DFT results

* SrCo2Sb2 in I4/mmm, (101) surface, 8.0 Å film: HSE06 calculated energy gap 0.00 eV
* TaB in P21/m: MS-PBEl density of states within about 0.4 eV of the Fermi energy 0.212 states/eV per atom